1. V6Ga2C (space group I4/mmm): r2SCAN lowest plasmon frequency 17.49 eV, spectral extent of optical hyperbolicity 0.00 eV
2. CsCl-type NiBe: r2SCAN lowest plasmon frequency 17.83 eV
3. orthorhombic Sb₃Te (space group Cmcm, #63): r2SCAN+rVV10 lowest plasmon frequency 15.96 eV
4. B2 RuAl (space group Pm3̄m, #221): r2SCAN lowest plasmon frequency 20.77 eV
5. orthorhombic MoRu₆Al₅ (space group Immm, #71): r2SCAN lowest plasmon frequency 23.13 eV, spectral extent of optical hyperbolicity 0.00 eV
6. tetragonal CoNiAl₂ (space group P4/mmm, #123): r2SCAN lowest plasmon frequency 18.40 eV, −ε_1/ε_2 at 633 nm 0.05
7. tetragonal Ta₃Ni₄ (space group I4/mmm, #139): r2SCAN lowest plasmon frequency 16.90 eV, spectral extent of optical hyperbolicity 0.00 eV
8. tetragonal ZrTaN (space group P4/nmm, #129): r2SCAN lowest plasmon frequency 17.02 eV
9. Ir6Sn5B2 (space group P-62m): r2SCAN lowest plasmon frequency 20.57 eV, spectral extent of optical hyperbolicity 0.00 eV
10. tetragonal Pt₃Ge (space group I4/mcm, #140): r2SCAN lowest plasmon frequency 23.33 eV, spectral extent of optical hyperbolicity 0.00 eV
11. hexagonal HfBeB (space group P6̄m2, #187): r2SCAN lowest plasmon frequency 2.70 eV, width of the transparent window on the high-energy side of the plasmon 0.00 eV
12. trigonal TiNi (space group P3̄, #147): r2SCAN lowest plasmon frequency 14.77 eV, spectral extent of optical hyperbolicity 0.00 eV